DFT results

monoclinic GaAlNAs (Cm, monoclinic), Al_As^{0} defect (next to 1 Al and 3 Ga), 36-atom supercell
functional: vdW-DF2
mean density of states in a window of roughly ±0.4 eV centred on EF: 0.148 states/eV per atom

rhombohedral Ru2FeAl (R-3m, rhombohedral)
functional: vdW-DF2
mean density of states in a window of roughly ±0.4 eV centred on EF: 0.786 states/eV per atom
largest single-site spin moment (m_max): 2.544 Bohr magnetons

ZrTiAu2In4 (Cmmm)
functional: vdW-DF2
mean density of states in a window of roughly ±0.4 eV centred on EF: 0.512 states/eV per atom

NbV3Mo2Si4 (Amm2)
functional: HSE06
mean density of states in a window of roughly ±0.4 eV centred on EF: 0.488 states/eV per atom
energy of mixing ΔE_mix (reference states: Nb2MoSi2 and V2MoSi2, both in space group P4/mbm): 19.78 meV per atom

orthorhombic YIrSi (Pnma, orthorhombic)
functional: PBEsol
mean density of states in a window of roughly ±0.4 eV centred on EF: 0.438 states/eV per atom

ε-Fe5Al8, Co_Fe defect (12-fold site), 1 of 10 replaced
functional: PBEsol
mean density of states in a window of roughly ±0.4 eV centred on EF: 0.552 states/eV per atom
spin polarization near EF: -47.72 %
cell spin magnetic moment: 13.28 Bohr magnetons
largest single-site spin moment (m_max): 1.824 Bohr magnetons

tetragonal FeCo2Ni2 (I4mm, tetragonal), Ru_Co defect (next to 8 Co and 4 Fe), 1 of 18 replaced
functional: r2SCAN
mean density of states in a window of roughly ±0.4 eV centred on EF: 0.861 states/eV per atom
spin polarization near EF: -64.86 %
cell spin magnetic moment: 69.78 Bohr magnetons
largest single-site spin moment (m_max): 2.949 Bohr magnetons

orthorhombic GdNi2Pd2In (Imm2, orthorhombic)
functional: PBEsol+SOC
mean density of states in a window of roughly ±0.4 eV centred on EF: 0.693 states/eV per atom
largest single-site spin moment (m_max): 6.743 Bohr magnetons
maximum on-site orbital magnetic moment (absolute value): 0.042 Bohr magnetons

trigonal Pt3S2Se2Te2 (P3m1, trigonal), Vac_S^{0} defect (site 1 of 2), 36-atom supercell
functional: r2SCAN+D3(BJ)
mean density of states in a window of roughly ±0.4 eV centred on EF: 0.320 states/eV per atom

tetragonal VSiSb (P4/nmm, tetragonal)
functional: WC
mean density of states in a window of roughly ±0.4 eV centred on EF: 0.313 states/eV per atom

A15 Mo3Pt (Pm-3n, cubic), As_Pt defect, 25% As substitution
functional: HSE12s
mean density of states in a window of roughly ±0.4 eV centred on EF: 0.645 states/eV per atom

tetragonal RuSn2 (I4/mcm, tetragonal), Ti_Sn defect, 1 of 16 replaced
functional: r2SCAN
mean density of states in a window of roughly ±0.4 eV centred on EF: 0.590 states/eV per atom